First-principles data

Q: What does HSE06 on r2SCAN geometries give for an In atom (neighbours O at 2.10, 2.12, 2.15, 2.23, 2.30 and 2.32 Å; nearest metal In at 2.96 Å; 5.15 Å from the defect) at an O vacancy (charge +1; the missing O was bonded to 1 In, 1 Ga and 2 Zn; nearest metals Ga at 1.9 Å, Zn at 2.2 Å, Zn at 2.3 Å, In at 2.4 Å and Zn at 3.3 Å) in amorphous InGaZnO4 (remark: not checked against measurements; a learned potential made the glass; it may ionize in a larger cell; this method's Ga and In couplings were 30 to 70% too small in two measured radicals; the isotropic part lacks core polarization; this form is never the stable one in HSE06)?
A: The Fermi contact term for ¹¹⁵In is 110 MHz, the ¹¹⁵In hyperfine interaction along the principal axis of weakest coupling is 108 MHz, the principal value of A(¹¹⁵In) with the second-largest magnitude is 108 MHz and the largest-magnitude principal value of the ¹¹⁵In hyperfine tensor is 115 MHz.